Calculations on monoclinic PbSi3C2Ge2 (Pm, monoclinic) with r2SCAN yield an average distance from the Pb site to its 3 nearest neighbors of 2.337 Å.

Calculations on Bi3Pb (Cm) with PBE yield an average distance from the Pb site to its 3 nearest neighbors of 3.162 Å.

With rev-vdW-DF2, we obtain for monoclinic SnPb3Se3Te (Pm, monoclinic) an average distance from the Pb site to its 3 nearest neighbors of 3.084 Å.